Relaxed structures from a DFT study of Re at the coincidence interface of Cu(111) with Ta-terminated WC-type TaN(0001)

They can include metastable forms and reference structures, such as a clean host or a free molecule. Learned potentials proposed many of the starting structures, and made any amorphous part.

A slab (Cu84N27ReTa36), relaxed in r2SCAN with the first 30 atoms held:
148
Lattice="7.5849 4.3791 0 -7.5849 4.3791 0 0 0 36.35" pbc="T T F"
N 2.486 1.462 13.709
N -0.051 2.927 13.709
N 5.006 2.927 13.709
N -2.579 4.377 13.709
N 2.478 4.377 13.709
N 7.534 4.377 13.709
N -0.042 5.842 13.709
N 5.014 5.842 13.709
N 2.478 7.306 13.709
Ta -0.865 1.463 15.178
Ta -3.431 2.9 15.178
Ta 1.625 2.899 15.178
Ta -5.961 4.404 15.178
Ta -0.904 4.404 15.178
Ta 4.153 4.404 15.178
Ta -3.393 5.842 15.178
Ta 1.663 5.842 15.178
Ta -0.903 7.279 15.178
Cu -1.906 1.466 17.493
Cu 0.795 1.462 17.453
Cu -5.442 3.501 17.493
Cu -0.385 3.501 17.493
Cu 4.671 3.501 17.493
Cu -2.908 3.8 17.493
Cu 2.148 3.8 17.493
Cu -4.435 5.845 17.493
Cu -1.733 5.841 17.453
Cu 0.622 5.845 17.493
Cu 3.323 5.841 17.453
Cu -0.38 8.179 17.493
Re 7.537 4.382 4.627
Ta -0.891 1.464 6.479
Ta -3.424 2.913 6.497
Ta 1.638 2.922 6.483
Ta -5.946 4.382 6.479
Ta -0.88 4.382 6.497
Ta 4.166 4.382 6.484
Ta 1.637 5.842 6.484
Ta -3.425 5.852 6.498
Ta -0.891 7.3 6.479
N 2.48 4.382 7.934
N 2.489 1.483 7.978
N -0.034 2.94 7.978
N 4.986 2.925 7.978
N -2.576 4.382 7.962
N 7.537 4.382 7.972
N -0.034 5.824 7.978
N 4.987 5.839 7.978
N 2.489 7.281 7.978
Ta -0.891 1.463 9.389
Ta -3.419 2.921 9.387
Ta 1.638 2.923 9.382
Ta -5.946 4.382 9.389
Ta -0.889 4.382 9.387
Ta 4.165 4.382 9.382
Ta -3.419 5.842 9.387
Ta 1.638 5.841 9.383
Ta -0.891 7.3 9.389
N 2.48 1.463 10.839
N -0.047 2.922 10.839
N 5.008 2.923 10.839
N -2.576 4.382 10.842
N 2.48 4.381 10.836
N 7.537 4.381 10.837
N -0.046 5.842 10.839
N 5.009 5.84 10.839
N 2.48 7.3 10.839
Ta -0.891 1.462 12.282
Ta -3.418 2.922 12.283
Ta 1.638 2.922 12.283
Ta -5.947 4.381 12.282
Ta -0.89 4.381 12.283
Ta 4.166 4.381 12.282
Ta -3.419 5.841 12.284
Ta 1.638 5.841 12.283
Ta -0.89 7.301 12.282
Cu -0.482 0.77 19.571
Cu -4.221 2.916 19.571
Cu -1.732 2.923 19.564
Cu 0.836 2.916 19.571
Cu 3.324 2.923 19.564
Cu -5.549 5.081 19.572
Cu -3.011 5.149 19.571
Cu -0.493 5.081 19.572
Cu 2.046 5.15 19.571
Cu 4.564 5.081 19.572
Cu -1.692 7.295 19.571
Cu 0.796 7.302 19.564
Cu -2.992 2.186 21.637
Cu -0.465 2.199 21.637
Cu 2.065 2.186 21.637
Cu -6.797 4.38 21.638
Cu -4.261 4.383 21.633
Cu -1.741 4.38 21.638
Cu 0.796 4.383 21.633
Cu 3.316 4.38 21.638
Cu 5.852 4.383 21.633
Cu -2.993 6.579 21.637
Cu -0.463 6.565 21.637
Cu 2.064 6.579 21.637
Cu -1.731 1.462 23.701
Cu 0.796 1.462 23.7
Cu -5.525 3.653 23.703
Cu -2.998 3.651 23.702
Cu -0.468 3.653 23.703
Cu 2.059 3.651 23.702
Cu 4.589 3.653 23.703
Cu -4.259 5.841 23.701
Cu -1.732 5.841 23.7
Cu 0.798 5.841 23.701
Cu 3.325 5.841 23.7
Cu -0.469 8.03 23.702
Cu -0.466 0.733 25.767
Cu -4.259 2.923 25.767
Cu -1.731 2.922 25.766
Cu 0.797 2.923 25.767
Cu 3.326 2.922 25.766
Cu -5.523 5.113 25.767
Cu -2.995 5.112 25.767
Cu -0.467 5.112 25.767
Cu 2.062 5.112 25.767
Cu 4.59 5.112 25.767
Cu -1.731 7.302 25.767
Cu 0.798 7.302 25.766
Cu -2.992 2.195 27.826
Cu -0.463 2.194 27.826
Cu 2.065 2.195 27.826
Cu -6.784 4.384 27.826
Cu -4.256 4.385 27.825
Cu -1.727 4.384 27.826
Cu 0.801 4.385 27.825
Cu 3.329 4.384 27.826
Cu 5.857 4.385 27.825
Cu -2.991 6.574 27.826
Cu -0.464 6.574 27.826
Cu 2.065 6.574 27.826
Cu -1.728 1.464 29.867
Cu 0.8 1.464 29.868
Cu -5.52 3.654 29.867
Cu -2.993 3.654 29.867
Cu -0.464 3.654 29.867
Cu 2.064 3.654 29.867
Cu 4.593 3.654 29.867
Cu -4.256 5.843 29.867
Cu -1.728 5.843 29.868
Cu 0.8 5.843 29.867
Cu 3.329 5.843 29.868
Cu -0.465 8.033 29.867

A slab (Cu84N27ReTa36), relaxed in r2SCAN with the first 30 atoms held:
148
Lattice="7.5849 4.3791 0 -7.5849 4.3791 0 0 0 36.35" pbc="T T F"
N 2.486 1.462 13.709
N -0.051 2.927 13.709
N 5.006 2.927 13.709
N -2.579 4.377 13.709
N 2.478 4.377 13.709
N 7.534 4.377 13.709
N -0.042 5.842 13.709
N 5.014 5.842 13.709
N 2.478 7.306 13.709
Ta -0.865 1.463 15.178
Ta -3.431 2.9 15.178
Ta 1.625 2.899 15.178
Ta -5.961 4.404 15.178
Ta -0.904 4.404 15.178
Ta 4.153 4.404 15.178
Ta -3.393 5.842 15.178
Ta 1.663 5.842 15.178
Ta -0.903 7.279 15.178
Cu -1.906 1.466 17.493
Cu 0.795 1.462 17.453
Cu -5.442 3.501 17.493
Cu -0.385 3.501 17.493
Cu 4.671 3.501 17.493
Cu -2.908 3.8 17.493
Cu 2.148 3.8 17.493
Cu -4.435 5.845 17.493
Cu -1.733 5.841 17.453
Cu 0.622 5.845 17.493
Cu 3.323 5.841 17.453
Cu -0.38 8.179 17.493
Re -4.261 4.382 4.654
Ta -0.892 1.46 6.505
Ta -3.403 2.894 6.488
Ta 1.622 2.95 6.479
Ta -5.98 4.382 6.488
Ta -0.858 4.382 6.479
Ta 4.169 4.382 6.505
Ta 1.622 5.814 6.479
Ta -3.403 5.87 6.488
Ta -0.892 7.304 6.505
N 2.478 1.467 7.953
N -0.046 2.925 7.963
N 5.026 2.953 7.99
N -2.571 4.382 7.953
N 2.477 4.382 7.963
N 7.502 4.382 7.99
N -0.046 5.839 7.963
N 5.026 5.811 7.99
N 2.478 7.297 7.953
Ta -0.89 1.464 9.393
Ta -3.417 2.92 9.384
Ta 1.639 2.92 9.384
Ta -5.95 4.382 9.384
Ta -0.893 4.382 9.384
Ta 4.164 4.382 9.393
Ta -3.417 5.844 9.384
Ta 1.639 5.843 9.384
Ta -0.89 7.3 9.393
N 2.481 1.462 10.833
N -0.046 2.925 10.838
N 5.009 2.922 10.839
N -2.576 4.382 10.833
N 2.478 4.381 10.838
N 7.537 4.381 10.839
N -0.046 5.839 10.838
N 5.009 5.842 10.839
N 2.481 7.301 10.833
Ta -0.891 1.463 12.286
Ta -3.419 2.923 12.282
Ta 1.638 2.922 12.283
Ta -5.946 4.381 12.282
Ta -0.89 4.381 12.283
Ta 4.166 4.381 12.286
Ta -3.419 5.841 12.282
Ta 1.637 5.841 12.283
Ta -0.89 7.301 12.286
Cu -0.49 0.757 19.572
Cu -4.227 2.902 19.572
Cu -1.739 2.91 19.564
Cu 0.829 2.902 19.572
Cu 3.318 2.91 19.564
Cu -5.556 5.068 19.571
Cu -3.018 5.136 19.572
Cu -0.499 5.068 19.571
Cu 2.039 5.136 19.572
Cu 4.557 5.068 19.571
Cu -1.699 7.282 19.572
Cu 0.789 7.289 19.564
Cu -3.004 2.162 21.638
Cu -0.477 2.176 21.638
Cu 2.053 2.162 21.638
Cu -6.81 4.356 21.638
Cu -4.274 4.359 21.634
Cu -1.753 4.356 21.638
Cu 0.783 4.359 21.634
Cu 3.304 4.356 21.638
Cu 5.84 4.359 21.634
Cu -0.476 6.541 21.638
Cu -3.005 6.555 21.638
Cu 2.051 6.555 21.638
Cu -1.748 1.43 23.702
Cu 0.779 1.43 23.701
Cu -5.542 3.621 23.703
Cu -3.015 3.619 23.703
Cu -0.485 3.621 23.703
Cu 2.042 3.619 23.703
Cu 4.571 3.621 23.703
Cu -4.276 5.809 23.702
Cu -1.749 5.809 23.701
Cu 0.78 5.809 23.702
Cu 3.307 5.809 23.701
Cu -0.486 7.998 23.703
Cu -0.487 0.695 25.768
Cu -4.28 2.885 25.768
Cu -1.752 2.884 25.767
Cu 0.777 2.885 25.768
Cu 3.305 2.885 25.767
Cu -5.544 5.075 25.768
Cu -3.015 5.074 25.768
Cu -0.487 5.075 25.768
Cu 2.041 5.074 25.768
Cu 4.569 5.075 25.768
Cu -1.752 7.264 25.768
Cu 0.777 7.264 25.767
Cu -3.015 2.154 27.828
Cu -0.486 2.153 27.828
Cu 2.042 2.154 27.828
Cu -6.807 4.343 27.827
Cu -4.279 4.343 27.827
Cu -1.75 4.343 27.827
Cu 0.778 4.343 27.827
Cu 3.306 4.343 27.827
Cu 5.835 4.343 27.827
Cu -3.014 6.532 27.828
Cu -0.486 6.533 27.828
Cu 2.043 6.532 27.828
Cu -1.752 1.422 29.868
Cu 0.776 1.421 29.869
Cu -5.544 3.611 29.868
Cu -3.017 3.611 29.868
Cu -0.488 3.611 29.868
Cu 2.04 3.611 29.868
Cu 4.569 3.611 29.868
Cu -4.28 5.801 29.868
Cu -1.752 5.801 29.869
Cu 0.776 5.801 29.868
Cu 3.305 5.801 29.869
Cu -0.488 7.99 29.868

A slab (Cu83N27ReTa36), relaxed in r2SCAN with the first 30 atoms held:
147
Lattice="7.5849 4.3791 0 -7.5849 4.3791 0 0 0 36.35" pbc="T T F"
N 2.486 1.462 13.709
N -0.051 2.927 13.709
N 5.006 2.927 13.709
N -2.579 4.377 13.709
N 2.478 4.377 13.709
N 7.534 4.377 13.709
N -0.042 5.842 13.709
N 5.014 5.842 13.709
N 2.478 7.306 13.709
Ta -0.865 1.463 15.178
Ta -3.431 2.9 15.178
Ta 1.625 2.899 15.178
Ta -5.961 4.404 15.178
Ta -0.904 4.404 15.178
Ta 4.153 4.404 15.178
Ta -3.393 5.842 15.178
Ta 1.663 5.842 15.178
Ta -0.903 7.279 15.178
Cu -1.906 1.466 17.493
Cu 0.795 1.462 17.453
Cu -5.442 3.501 17.493
Cu -0.385 3.501 17.493
Cu 4.671 3.501 17.493
Cu -2.908 3.8 17.493
Cu 2.148 3.8 17.493
Cu -4.435 5.845 17.493
Cu -1.733 5.841 17.453
Cu 0.622 5.845 17.493
Cu 3.323 5.841 17.453
Cu -0.38 8.179 17.493
Ta -0.89 1.462 6.5
Ta -3.419 2.922 6.5
Ta 1.638 2.922 6.5
Ta -5.947 4.382 6.5
Ta -0.89 4.382 6.5
Ta 4.166 4.382 6.5
Ta -3.419 5.841 6.5
Ta 1.638 5.841 6.5
Ta -0.89 7.301 6.5
N 2.481 1.462 7.971
N -0.048 2.922 7.971
N 5.009 2.922 7.971
N -2.576 4.382 7.971
N 2.48 4.382 7.971
N 7.537 4.382 7.971
N -0.048 5.842 7.971
N 5.009 5.842 7.971
N 2.48 7.301 7.971
Ta -0.891 1.462 9.386
Ta -3.419 2.922 9.386
Ta 1.638 2.922 9.386
Ta -5.947 4.382 9.386
Ta -0.89 4.382 9.386
Ta 4.166 4.382 9.386
Ta -3.419 5.841 9.386
Ta 1.638 5.841 9.386
Ta -0.89 7.301 9.386
N 2.481 1.462 10.837
N -0.048 2.922 10.837
N 5.009 2.922 10.837
N -2.576 4.382 10.837
N 2.48 4.381 10.837
N 7.537 4.382 10.837
N -0.047 5.842 10.837
N 5.009 5.841 10.837
N 2.48 7.301 10.837
Ta -0.891 1.462 12.284
Ta -3.418 2.922 12.284
Ta 1.638 2.922 12.284
Ta -5.947 4.381 12.284
Ta -0.89 4.381 12.284
Ta 4.167 4.381 12.284
Ta -3.419 5.841 12.284
Ta 1.637 5.841 12.284
Ta -0.89 7.302 12.284
Cu -0.483 0.773 19.571
Cu -4.222 2.919 19.571
Cu -1.735 2.926 19.563
Cu 0.836 2.92 19.571
Cu 3.324 2.924 19.562
Cu -5.551 5.085 19.572
Cu -0.495 5.084 19.572
Cu 4.563 5.085 19.572
Cu -3.011 5.153 19.57
Cu 2.044 5.154 19.571
Cu -1.695 7.299 19.572
Cu 0.796 7.306 19.563
Cu -2.994 2.192 21.637
Cu -0.469 2.208 21.634
Cu 2.062 2.192 21.637
Cu -6.799 4.387 21.639
Cu -4.263 4.389 21.628
Cu -1.743 4.387 21.638
Cu 0.793 4.389 21.634
Cu 3.313 4.383 21.635
Cu 5.85 4.389 21.634
Cu -2.995 6.584 21.637
Cu -0.462 6.573 21.635
Cu 2.062 6.585 21.638
Cu -1.735 1.474 23.702
Cu 0.793 1.476 23.698
Cu -5.524 3.664 23.702
Cu -2.999 3.662 23.7
Cu -0.472 3.668 23.703
Cu 2.058 3.659 23.703
Cu 4.59 3.659 23.703
Cu 3.325 5.848 23.698
Cu -4.26 5.851 23.699
Cu -1.729 5.854 23.696
Cu 0.802 5.853 23.702
Cu -0.466 8.044 23.703
Cu -0.473 0.75 25.765
Cu -4.26 2.931 25.767
Cu -1.731 2.934 25.766
Cu 0.789 2.939 25.764
Cu 3.324 2.937 25.766
Cu -5.529 5.129 25.766
Cu -2.992 5.128 25.764
Cu -0.463 5.13 25.764
Cu 2.062 5.119 25.765
Cu 4.588 5.118 25.765
Cu -1.726 7.318 25.765
Cu 0.795 7.314 25.768
Cu -2.982 2.181 27.834
Cu -0.472 2.209 27.827
Cu 2.044 2.234 27.833
Cu -6.82 4.396 27.835
Cu -1.704 4.396 27.833
Cu 0.795 4.398 27.821
Cu 3.323 4.393 27.827
Cu 5.852 4.396 27.821
Cu -2.983 6.612 27.833
Cu -0.466 6.588 27.829
Cu 2.044 6.56 27.835
Re -4.262 4.397 27.907
Cu -1.713 1.468 29.878
Cu 0.786 1.482 29.875
Cu -2.971 3.65 29.931
Cu -5.555 3.651 29.933
Cu -0.451 3.653 29.878
Cu 2.061 3.69 29.877
Cu 4.584 3.691 29.879
Cu 0.772 5.848 29.881
Cu 3.322 5.847 29.876
Cu -4.264 5.889 29.931
Cu -1.727 5.861 29.876
Cu -0.489 8.032 29.881

A slab (Cu83N27ReTa36), relaxed in r2SCAN with the first 30 atoms held:
147
Lattice="7.5849 4.3791 0 -7.5849 4.3791 0 0 0 36.35" pbc="T T F"
N 2.486 1.462 13.709
N -0.051 2.927 13.709
N 5.006 2.927 13.709
N -2.579 4.377 13.709
N 2.478 4.377 13.709
N 7.534 4.377 13.709
N -0.042 5.842 13.709
N 5.014 5.842 13.709
N 2.478 7.306 13.709
Ta -0.865 1.463 15.178
Ta -3.431 2.9 15.178
Ta 1.625 2.899 15.178
Ta -5.961 4.404 15.178
Ta -0.904 4.404 15.178
Ta 4.153 4.404 15.178
Ta -3.393 5.842 15.178
Ta 1.663 5.842 15.178
Ta -0.903 7.279 15.178
Cu -1.906 1.466 17.493
Cu 0.795 1.462 17.453
Cu -5.442 3.501 17.493
Cu -0.385 3.501 17.493
Cu 4.671 3.501 17.493
Cu -2.908 3.8 17.493
Cu 2.148 3.8 17.493
Cu -4.435 5.845 17.493
Cu -1.733 5.841 17.453
Cu 0.622 5.845 17.493
Cu 3.323 5.841 17.453
Cu -0.38 8.179 17.493
Re 2.481 4.382 4.627
Ta -0.896 1.473 6.498
Ta -3.419 2.922 6.483
Ta 1.637 2.921 6.479
Ta -5.936 4.382 6.497
Ta -0.891 4.382 6.484
Ta 4.167 4.382 6.479
Ta -3.419 5.842 6.484
Ta 1.637 5.843 6.479
Ta -0.896 7.292 6.497
N -2.576 4.382 7.934
N 2.494 1.445 7.978
N -2.568 1.483 7.978
N -5.091 2.94 7.978
N -0.07 2.925 7.978
N 5.017 2.902 7.978
N 2.48 4.382 7.972
N 7.537 4.382 7.962
N -0.07 5.839 7.978
Ta -0.891 1.463 9.387
Ta -3.418 2.923 9.382
Ta 1.637 2.921 9.389
Ta -5.946 4.382 9.387
Ta -0.891 4.382 9.382
Ta 4.167 4.382 9.389
Ta -3.418 5.841 9.382
Ta 1.637 5.842 9.389
Ta -0.891 7.3 9.387
N 2.482 1.462 10.839
N -0.048 2.923 10.839
N 5.008 2.921 10.839
N -2.576 4.382 10.836
N 2.48 4.381 10.837
N 7.537 4.381 10.842
N -0.048 5.841 10.839
N 5.008 5.842 10.839
N 2.481 7.301 10.839
Ta -0.891 1.462 12.283
Ta -3.418 2.922 12.282
Ta 1.638 2.922 12.282
Ta -5.947 4.381 12.283
Ta -0.89 4.381 12.282
Ta 4.167 4.381 12.282
Ta -3.419 5.841 12.283
Ta 1.638 5.841 12.282
Ta -0.89 7.301 12.283
Cu -0.487 0.768 19.57
Cu -4.224 2.915 19.57
Cu -1.736 2.921 19.563
Cu 0.832 2.914 19.572
Cu 3.321 2.921 19.564
Cu -5.552 5.079 19.571
Cu -3.014 5.148 19.57
Cu -0.495 5.079 19.571
Cu 2.042 5.148 19.571
Cu 4.56 5.079 19.572
Cu -1.696 7.293 19.57
Cu 0.793 7.301 19.563
Cu -2.999 2.183 21.636
Cu -0.471 2.197 21.637
Cu 2.059 2.184 21.64
Cu -6.804 4.378 21.637
Cu -4.266 4.382 21.632
Cu -1.746 4.376 21.637
Cu 0.791 4.38 21.635
Cu 3.309 4.377 21.64
Cu 5.846 4.379 21.632
Cu -2.998 6.576 21.637
Cu -0.468 6.562 21.637
Cu 2.058 6.576 21.637
Cu -1.741 1.456 23.697
Cu 0.787 1.46 23.701
Cu -3.005 3.647 23.699
Cu -0.475 3.648 23.704
Cu 2.051 3.647 23.709
Cu 4.58 3.648 23.703
Cu -5.532 3.653 23.698
Cu -4.265 5.839 23.703
Cu -1.737 5.836 23.696
Cu 0.792 5.837 23.703
Cu 3.315 5.837 23.701
Cu -0.477 8.027 23.699
Cu -0.478 0.73 25.762
Cu -4.27 2.922 25.762
Cu -1.74 2.915 25.761
Cu 0.792 2.92 25.776
Cu 3.316 2.92 25.776
Cu -5.532 5.117 25.765
Cu -2.999 5.11 25.762
Cu -0.468 5.105 25.765
Cu 2.054 5.106 25.776
Cu 4.575 5.105 25.766
Cu -1.738 7.294 25.762
Cu 0.792 7.3 25.761
Cu -3.004 2.186 27.812
Cu -0.465 2.194 27.822
Cu -6.793 4.381 27.811
Cu -4.27 4.381 27.811
Cu -1.736 4.379 27.811
Cu 5.843 4.38 27.811
Cu -3.011 6.572 27.822
Cu -0.475 6.565 27.812
Cu 2.054 6.558 27.822
Cu 2.054 2.213 27.861
Cu 0.81 4.367 27.861
Cu 3.298 4.367 27.859
Cu 0.775 1.438 29.833
Cu -0.501 3.647 29.832
Cu 4.605 3.646 29.832
Cu -4.255 5.818 29.834
Cu 0.776 5.86 29.834
Cu 3.327 5.859 29.833
Cu -1.743 1.457 29.86
Cu -3.005 3.648 29.866
Cu -5.533 3.651 29.861
Cu -1.738 5.836 29.862
Cu -0.477 8.027 29.866
